Calculated properties

Q: What does HSE06 hybrid DFT give for B1 magnesium selenide?
A: The calculated E_g^dir is 3.59 eV and the calculated fundamental gap including spin–orbit effects is 2.52 eV.
As measured, MgSe (zinc blende, F-43m) has a band gap of 4.05 eV (300 K). As measured, MgSe (zincblende, F-43m) has a band gap of 4.0 eV.

Q: What does r²SCAN+rVV10 give for trigonal Y3Au3Bi4 (P3m1, trigonal)?
A: The mean atomic volume is 28.8 Å3/atom.

Q: What does HSE06 hybrid DFT give for TlBaLaSc2Se2S4 (Cc)?
A: The calculated E_gap is 2.27 eV.

Task: estimate the r²SCAN+rVV10 result for monoclinic Cd2SiTe4 (Pc, monoclinic).
Answer: incompressibility 31 GPa

Task: estimate the strained cells' levels (r²SCAN, without spin-orbit coupling) result for rhombohedral Cd5Te4S (R3m, rhombohedral).
Answer: CBM deformation potential E_def 3.4 eV

Q: What does r2SCAN meta-GGA give for tetragonal KAg2SbS4 (I-42m, tetragonal)?
A: The energy separation to the next conduction band at the CBM is 2.23 eV, the smallest energy separation to the next band among states near the valence band maximum is 0.99 eV, the hole effective mass in the lightest direction is 0.59 m₀, the largest principal effective mass of holes is 0.97 m₀, the depth of the highest opposite-spin valence state below the valence band maximum is 0.00 eV and the splitting between the top two valence bands at the VBM is 1.15 eV.

Task: estimate the r2SCAN meta-GGA result for trigonal LaAlWO6 (P312, trigonal).
Answer: incompressibility 153 GPa

Q: What does r²SCAN+rVV10 give for monoclinic Cd4SbP3 (Pc, monoclinic)?
A: The theoretical density is 5.98 g/cc and the cohesive energy is 2.44 eV atom⁻¹.

Q: What does r2SCAN meta-GGA give for trigonal TiAg2 (P-3m1, trigonal)?
A: The current spin polarisation (positive for majority spin) is 0.00 %, the minimum plasma frequency over all directions is 3.27 eV, the maximum plasma frequency over all directions is 5.67 eV, the ρλ product is 9.6 10⁻¹⁶ Ω m², the (ρλ)_min (best transport axis) is 7.9 10⁻¹⁶ Ω m² and the resistivity times electron mean free path along the axis where the product is largest is 16.6 10⁻¹⁶ Ω m².

Task: estimate the HSE06, on the structure from r²SCAN+U, of the electrons alone, at long wavelengths result for triclinic MnTiGeO5 (P-1, triclinic).
Answer: index of refraction (n) 2.040 and birefringence 0.143

Q: What does r²SCAN+rVV10 give for cubic KBi3 (Pm-3m, cubic)?
A: The heat of formation is -0.15 eV atom⁻¹.

Q: What does r2SCAN meta-GGA give for tetragonal Ta9Co8CuGa2Ge7(0 0 1) (I-4m2, tetragonal) (spin polarization neglected)?
A: The surface energy σ is 2.39 J/m^2.